Computed values

## Cd3Se2Te(11-20) [P3m1, trigonal], thickness t = 4.5 Å
PBE results
electron affinity: 3.8 eV

## WSSe [P-3m1, trigonal], 2D form, number of layers: 3
HSE06@PBE results
remark: doubtful
electron affinity: 4.0 eV

## Cs2HfCl6 [Fm-3m], (111) surface, 6.0 Å film
optB88-vdW results
electron affinity: 2.7 eV

## MgCd2HgSe4(010) [Cm, monoclinic], thickness t = 10.7 Å
AM05 results
electron affinity: 4.3 eV